Task: estimate the r²SCAN result for LiSc$_8$(NH)(NH$_2$)$_3$F$_{20}$ (space group P1).
Answer: depth of the hole polaron level 3.04 eV and self-trapping energy E$_{ST}$ of a hole 1.51 eV

Task: estimate the r²SCAN result for Na$_3$GaSiO$_5$ (space group Pna2$_1$).
Answer: depth of the hole polaron level 2.47 eV and self-trapping energy E$_{ST}$ of a hole 1.16 eV